compound & space group & case & functional & remark & theoretical band gap [eV] & experimental value \\
\hline
tin(IV) oxide (SnO2) & C2/m & - & HLE17 & - & 1.43 & SnO2 (rutile, P42/mnm): band gap = 3.7 eV (0 K) \\
IrMnRu2V2 & I4/mmm & - & MGGAC & not the ground state & 0.00 & - \\
MoNb2Ti & Cmm2 & on the lattice of Nb2WMo & DFT (PBEsol) & - & 0.00 & - \\
GePRu2Sc & I4mm & on the lattice of LaRu2GeP & r2SCAN meta-GGA & - & 0.00 & - \\
NiO6SrTe & P312 & +2.4% biaxial strain in the (0001) plane & DD-RSH-CAM+SOC & - & 4.43 & - \\
CdLiNaO2 & P3m1 & +3% biaxial strain in the (11-20) plane & r²SCANh & - & 2.09 & - \\
NaCaAsO4 & I-4 & - & HSE06 hybrid DFT & - & 5.59 & - \\
YPb2 & Cmcm & +0.75% biaxial strain in the (100) plane & HSE06 hybrid DFT & - & 0.00 & - \\